Computed values

HSE06 on r²SCAN geometries run on low-density amorphous InGaZnO4 (5.53 g/cm³), O atom (bonded to 2 Ga and 1 Zn at 1.86 to 1.92 Å), defect-free, quenched sample 3 (remark: such values missed their lab check; a learned potential made the glass) finished: electric quadrupole coupling constant C_Q of the O-17 nucleus = 4.87 MHz